vdW-DF-cx run on Ba2SnGeSe4, isolated sheet (remark: doubtful) finished: E_vac − E_VBM = 2.8 eV
PET-OMat-S (machine-learned potential) run on tungsten molybdenum telluride WMoTe4 (No. 9) (remark: doubtful: it includes the strain energy of another functional's geometry) finished: formation energy from the elements = -0.2 eV/atom